{"formula": "diamond cubic silicon", "case": "interstitial Hf atom (Hf_i), charge 0, spin 1, about C3v symmetry, nucleus: Si with 4 Si at 2.33 to 2.48 Å and 1 Hf at 2.82 Å, 2.82 Å from the atom with the most spin, mean of 3 alike", "xc": "DFT-HSE06", "remark": "the ground state is unsure; sensitive to the k-mesh; the isotropic part lacks core polarization", "²⁹Si HFC A_xx (principal value of smallest magnitude) [MHz]": -1.88, "intermediate-magnitude principal value of the ²⁹Si hyperfine tensor [MHz]": 4.12, "²⁹Si HF tensor principal value A_ii (largest in magnitude) [MHz]": 4.97}